r2SCAN predicts that TaNbSi2 in R-3m has a calculated E_gap of 0.0 eV.